compound  case  functional  remark  potential energy (relative to the slab at rest and the projectile far away) [eV]
bare (100) face of W  one impact of a neutral 15 eV He atom, incident along the normal, on a line that passes 1.87 Å from W at the top and 0.60 Å from W 1.5 Å below the top, slab at 0 K, at the moment of the greatest force on the projectile  r²SCAN+rVV10 on r²SCAN geometries  not checked against measurements; one trajectory, not a mean  11.34